First-principles data

Calculations on a hollow-adsorbed C adatom with one dangling bond and three Si back-bonds near the 4H-SiC/SiO$_2$ interface on polar faces (model 3) (0.5 Å into the amorphous SiO2 from interface 1, the Si face, (0001), of 4H-SiC against SiO2, total charge 0, reaction: C• + H2 → C-H + H) with LC-ωPBE (remark: one path at one site in one model; the reactants have a lower arrangement; the same calculation in HSE06 missed its lab check) yield a forward energy barrier of 0.19 eV.
Calculations on a regular O atom near the interface of amorphous SiO2 on rutile SnO2(101) (0.8 Å into the amorphous SiO2 from interface 1, total charge +1, reaction: O-H → H on another O, sought towards the channel's middle) with DFT-HSE06 (remark: one path at one site in one model; a route with other bond changes is lower; not checked against measurements) yield a forward energy barrier of 1.68 eV and a barrier height for the reverse reaction of 0.95 eV.
With HISS, we obtain for a Si dangling bond (backed by two Si and one O) near the interface of La-doped HfO2/SiO2 on Si(001) (0.5 Å into the Si from interface 1, the upper (001) face of Si against SiO2, total charge 0, reaction: Si-H → bare Si + H in a nearby bond) (remark: one path at one site in one model; the same calculation in HSE06 missed its lab check) a forward energy barrier of 3.19 eV, a barrier height for the reverse reaction of 0.70 eV and a ΔE$_{rxn}$ of 2.50 eV.
With DFT-HSE06, we obtain for a Si dangling bond (backed by three Si, a centre of the Pb family) near the interface of SiO2 on Si(001) (0.9 Å into the Si from interface 1, total charge 0, reaction: Si-F + H2O → Si-OH + HF) (remark: one path at one site in one model; the reactants have a lower arrangement; not checked against measurements) a forward energy barrier of 0.86 eV.
Calculations on an As dangling bond backed by two Ga and one As, near the Al$_2$O$_3$/As-terminated GaAs(001) interface (1.6 Å into the GaAs from interface 2, the lower As-terminated (001) face of GaAs against Al2O3, total charge 0, reaction: As• + NH3 → As-NH2 + H) with LC-ωPBE (remark: one path at one site in one model; the released atom ends up bonded, not free; an end point may not be fully relaxed; more than one step, with one saddle converged; the path dips below its start; the reactants have a lower arrangement; not checked against measurements) yield a forward energy barrier of 0.58 eV.
Calculations on an O vacancy near the interface of orthorhombic Hf$_{0.5}$Zr$_{0.5}$O$_2$(100) on amorphous SiO$_2$ (1.8 Å into the amorphous SiO2 from interface 1, total charge 0, reaction: Si-Si + HF → Si-F + H-Si) with DFT-r2SCAN (remark: one path at one site in one model; an end point may not be fully relaxed; may include a change elsewhere in the stack; not checked against measurements) yield a forward energy barrier of 1.64 eV.
With RPBE, we obtain for Si DB with N_2O backbonding near the Si$_2$N$_2$O/Si(001) interface (3.4 Å into the amorphous Si2N2O from interface 2, total charge 0, reaction: Si• + HF → Si-F + H) (remark: one path at one site in one model; the released atom ends up bonded, not free; an end point may not be fully relaxed; the climb out of an intermediate well exceeds this barrier; more than one step, with one saddle converged; the reactants have a lower arrangement; not checked against measurements) a forward energy barrier of 0.79 eV.
With DFT-r2SCAN, we obtain for a threefold-coordinated Ge atom with one dangling bond and three Ge neighbours, near the interface between HfO$_2$ and Ge(001) (0.7 Å into the Ge from interface 2, the lower (001) face of Ge against HfO2, total charge 0, reaction: Ge-H + H2O → Ge-OH + H2) (remark: one path at one site in one model; may include a change elsewhere in the stack; not checked against measurements) a forward energy barrier of 1.39 eV, a barrier height for the reverse reaction of 1.65 eV and a ΔE$_{rxn}$ of -0.25 eV.
Calculations on V_O defect in the interface region of GeO$_2$ on Ge(001) (5.1 Å into the amorphous GeO2 from interface 2, total charge +1, reaction: among the atoms of Ge-H-Ge, a step that breaks Ge-H and forms O-H) with HISS (remark: one path at one site in one model; a more direct path may be much lower; not checked against measurements) yield a forward energy barrier of 2.88 eV and a barrier height for the reverse reaction of 2.47 eV.
With r2SCAN+rVV10, we obtain for a regular Si-Ge bond near the interface of SiO2 on Ge(001) (0.2 Å into the amorphous SiO2 from interface 2, total charge 0, reaction: Si-Ge + HF → Si-F + H-Ge) (remark: one path at one site in one model; an end point may not be fully relaxed; the path dips below its start; not checked against measurements) a forward energy barrier of 1.31 eV and a ΔE$_{rxn}$ of -0.45 eV.
Calculations on an O dangling bond (backed by two Hf) near the interface of amorphous HfO2 on monolayer WS2 (1.5 Å into the amorphous HfO2 from interface 2, total charge 0, reaction: O-H → bare O + H on a nearby anion) with r2SCAN+rVV10 (remark: one path at one site in one model; not checked against measurements) yield a forward energy barrier of 0.49 eV, a barrier height for the reverse reaction of 0.18 eV and a ΔE$_{rxn}$ of 0.32 eV.
Calculations on a near-interface Ga dangling bond backed by three N, SiO$_2$ on the polar faces of Al$_{0.25}$Ga$_{0.75}$N (0.6 Å into the Al0.25Ga0.75N from interface 1, the metal face, (0001), of Al0.25Ga0.75N against SiO2, total charge 0, reaction: Ga-H → bare Ga + H on a nearby anion) with DFT-HSE06 (remark: one path at one site in one model; not checked against measurements) yield a forward energy barrier of 1.93 eV.
Calculations on a threefold-coordinated As with a dangling bond (bonded to three Ga) near the HfO$_2$/GaAs(110) interface (1.2 Å into the GaAs from interface 2, the lower (110) face of GaAs against HfO2, total charge +1, reaction: As-H → bare As + H in a nearby bond) with HISS (remark: one path at one site in one model; the bonds that change differ from those named; a carrier stays in the bands, so the reacting atoms have another charge; not checked against measurements) yield a forward energy barrier of 1.66 eV, a barrier height for the reverse reaction of 1.66 eV and a ΔE$_{rxn}$ of 0.00 eV.
Calculations on an O vacancy near the interface of SiO$_2$ on a Si$_{0.75}$Ge$_{0.25}$(110) layer strained to the Si lattice (0.1 Å into the Si0.75Ge0.25 from interface 1, total charge +1, reaction: Si-H-Si → Si-Si + H on a nearby anion) with DFT-HSE06 (remark: one path at one site in one model; not checked against measurements) yield a forward energy barrier of 1.87 eV.
With r2SCAN+rVV10, we obtain for the dangling orbital on indium coordinated by two As and one O in the vicinity of the interface that Al$_2$O$_3$ forms with the In-terminated (001) surface of InAs (0.7 Å into the InAs from interface 2, the lower cation-terminated (001) face of InAs against Al2O3, total charge 0, reaction: In• + NH3 → In-NH2 + H) (remark: one path at one site in one model; the released atom ends up bonded, not free; more than one step, with one saddle converged; a carrier stays in the bands, so the reacting atoms have another charge; not checked against measurements) a forward energy barrier of 2.17 eV and a barrier height for the reverse reaction of 1.02 eV.
With DFT-HSE06, we obtain for an As_2O≡Ga• centre near the interface of Al$_2$O$_3$ on cation-terminated In$_{0.5}$Ga$_{0.5}$As(001) (0.5 Å into the In0.5Ga0.5As from interface 2, the lower cation-terminated (001) face of In0.5Ga0.5As against Al2O3, total charge 0, reaction: Ga-H → bare Ga + H on a nearby anion) (remark: one path at one site in one model; not checked against measurements) a forward energy barrier of 1.19 eV.
Calculations on an O vacancy near the interface of amorphous Al2O3 on ZnO(11-20) (5.5 Å into the ZnO from interface 1, total charge +2, reaction: H in the O vacancy + H on a nearby anion → the vacancy + H2) with HISS (remark: one path at one site in one model; the reactants have a lower arrangement; not checked against measurements) yield a forward energy barrier of 1.32 eV and a ΔE$_{rxn}$ of 0.85 eV.
Calculations on an O vacancy near the interface of orthorhombic HfO$_2$(100) on amorphous SiO$_2$ (0.7 Å into the orthorhombic HfO2 from interface 1, total charge +2, reaction: H in the O vacancy + H on a nearby anion → the vacancy + H2) with HISS (remark: one path at one site in one model; not checked against measurements) yield a forward energy barrier of 1.25 eV, a barrier height for the reverse reaction of 0.28 eV and a ΔE$_{rxn}$ of 0.97 eV.